{"compound": "NaNbSeS", "space_group": "No. 187", "system": "ε_[0001] = -1.5%, uniaxial", "method": "DFT-LDA", "conduction-band effective mass [m₀]": 0.52}
{"compound": "Ga2NCl", "system": "2D sheet", "method": "PW91", "conduction-band effective mass [m₀]": 0.27}
{"compound": "Al4P3As", "space_group": "Amm2", "method": "DFT-LDA", "conduction-band effective mass [m₀]": 0.30}
{"compound": "MgInAlO4", "space_group": "No. 160", "system": "ε_[1-100] = -1%, uniaxial", "method": "DFT (PBE)", "conduction-band effective mass [m₀]": 0.30}